Calculated properties

With ωB97M-V/SMD//B3LYP-D4, we obtain for the aqueous reaction HOOCCOOH + Zn(OH)(OIn(OH)2(H2O))(H2O)2 → In(OH)2(OC(O)(C(O)(OH)))(H2O) + Zn(OH)2(H2O)2 (undissociated molecules at 1 mol/L in pure water, no explicit solvent) (remark: checked against only a few measurements) a reaction Gibbs energy ΔrG at 25 °C of 17.1 kJ mol⁻¹ and an electronic energy of reaction of 37.2 kJ mol⁻¹. With transition-state theory on ωB97M(2)//PBE0-D3(BJ), we obtain for the gas-phase reaction Si(NEtMe)4 + HF → SiF(NEtMe)3 + HNEtMe (remark: not checked against measurements; the barrier from the reactants' complex may be much higher) a log10(k′/s⁻¹), with k′ the pseudo-first-order rate constant at 100 Pa co-reactant and 200 °C of -2.2, a log10(k′/s⁻¹), with k′ the pseudo-first-order rate constant at 100 Pa co-reactant and 300 °C of -1.5 and a log10(k′/s⁻¹), with k′ the pseudo-first-order rate constant at 100 Pa co-reactant and 400 °C of -1.0. Calculations on a short-circuited metal-insulator-metal stack (metal: Mo(111), insulator: wurtzite AlN(0001)) (8 cation planes thick, bcc Mo strained to fit the film, abrupt single-domain model, planes counted from the interface that the polarization points away from) with r2SCAN+rVV10 (remark: not checked against measurements; an electrode reconstructed) yield a layer-averaged cation Bader charge (cation layer 1) of 2.39 e, a layer-averaged cation Bader charge (cation layer 2) of 2.40 e, a layer-averaged cation Bader charge (cation layer 3) of 2.40 e, a layer-averaged cation Bader charge (cation layer 4) of 2.40 e, a layer-averaged cation Bader charge (cation layer 5) of 2.40 e and a layer-averaged cation Bader charge (cation layer 6) of 2.40 e. Calculations on an unsupported 4-cation-layer (111) slab cleaved from ferroelectric o-HfO2 (Pca21) (polar axis: c, cell area: 45 Å², adsorbed H2O: 4 per face, H⁺ moved from positive to negative face: 1) with r2SCAN+rVV10 (remark: not checked against measurements) yield an average metal–oxygen bond distance for O bonded to 3 cations at the negatively poled surface of 2.12 angstrom, an average partial charge (Bader) of O with cation coordination number 3 at the negative polar surface of -1.32 e, an average metal–oxygen bond distance for O bonded to 4 cations at the negatively poled surface of 2.16 angstrom, an average partial charge (Bader) of O with cation coordination number 4 at the negative polar surface of -1.33 e, an avg. OH–cation bond length (OH bound to 1 cation, negative polar face) of 2.17 angstrom and an average Bader charge of OH coordinated to 1 cation on the negatively polarized surface of -0.69 e. Calculations on Si2Cl6 adsorbate on hydroxylated hexagonal wurtzite ZnO(10-10) with surface densities of 3.0 nm⁻² terminal OH, 3.0 nm⁻² bridging OH and 3.0 nm⁻² H2O (molecular adsorption, coverage 0.75 nm⁻²) with r2SCAN+rVV10 (remark: not checked against measurements; at best metastable, as a reacted form is lower in r2SCAN+rVV10; a bond of the surface opens) yield an adsorption energy (negative if bound) of -1.32 eV. With DFT (r2SCAN), we obtain for Al interstitial in a-Mo2C (largest-void insertion with ionic relaxation, mean of the per-site values) (remark: a learned potential made the glass) an Al Bader charge at the local minimum of 1.76 e, an atoms-in-molecules (AIM) volume of Al at its stable site of 6.0 Å³, a μ(Al) at the equilibrium site of 0.0 μB and a dNN of Al at its relaxed site of 2.12 angstrom. Calculations on an O dangling bond (backed by one Si) near the interface of SiO2 on Si(001) (3.8 Å into the amorphous SiO2 from interface 1, total charge 0, reaction: O-H → bare O + H on a nearby anion) with RPBE + transition-state theory with a kT/h prefactor (remark: one path at one site in one model; a route with other bond changes is lower; not checked against measurements) yield an order of magnitude, log10(k/s⁻¹), of the forward rate with zero-point vibrational energy correction at 125 °C of -16.7, an order of magnitude, log10(k/s⁻¹), of the forward rate with zero-point vibrational energy correction at 400 °C of -4.4, a log10 of the reverse-reaction rate per second with zero-point vibrational energy correction, 125 °C of 10.1 and a log10 of the reverse-reaction rate per second with zero-point vibrational energy correction, 400 °C of 11.5. Calculations on an O atom (bonded to 2 In and 1 Ga at 1.85 to 2.21 Å) in In-Ga-O in the amorphous phase (In:Ga at. ratio 3:1) (sample 1, generated by quenching, no defect introduced) with HSE06 on r2SCAN geometries (remark: such values missed their lab check; a learned potential made the glass) yield a C_Q(¹⁷O) of 4.61 MHz. With r2SCAN+rVV10, we obtain for the reaction O-H* + HfCl4 → O-HfCl3* + HCl at a full inhibitor layer of aniline (bound by aniline → C6H6N* + H*; 1.4 per nm²), less one molecule per cell, on dried a-SiO2 with strained, exposed Si sites and 1.4 free OH/nm² (simulation cell cross-section 1.45 nm²) (remark: one patch of a glass that a learned potential made; the slab has a lower form) a qB(reacting O, TS) from Bader charge analysis of -1.48 e, a qB(reacting H, TS) from Bader charge analysis of 0.49 e, a qB(reacting Hf, TS) from Bader charge analysis of 2.48 e and a qB(reacting Cl, TS) from Bader charge analysis of -0.52 e. Calculations on the 24 Zn atoms in amorphous In-Ga-Zn oxide (In:Ga:Zn = 1:3:2) (defect-free, quenched sample 3) with DFT (r2SCAN) (remark: such values missed their lab check; a learned potential made the glass) yield an all-site mean magnitude of C_Q (eQV_zz/h) for ⁶⁷Zn of 22.4 MHz, an average magnitude of C_Q(⁶⁷Zn) for the 15 Zn atoms bonded to 4 O of 21.4 MHz and an average magnitude of C_Q(⁶⁷Zn) for the 7 Zn atoms bonded to 5 O of 17.2 MHz. With scalar-relativistic ωB97M-V, we obtain for a single gas-phase pair of neutral P and Cs atoms (energies in the center-of-mass system, classical scattering by the repulsive branch of the lowest state identified) (remark: not checked against measurements) a momentum-transfer cross section at 100 eV of 4.73 Å², a momentum-transfer cross section at 300 eV of 2.75 Å², a momentum-transfer cross section at 1000 eV of 1.34 Å² and a momentum-transfer cross section at 3000 eV of 0.634 Å². With HSE06 on r2SCAN geometries, we obtain for an O atom (bonded to 3 In; 3.43 Å from the defect) at an O vacancy holding two H (charge +2; as one H on metal and a hydroxyl; the missing O was bonded to 1 In, 1 Ga and 1 Zn; nearest metals Zn at 1.9 Å, Ga at 2.0 Å, In at 2.5 Å, Ga at 2.7 Å and Ga at 3.1 Å) in glassy InGaZnO4 (remark: such values missed their lab check; a learned potential made the glass) a C_Q(¹⁷O) of 5.06 MHz.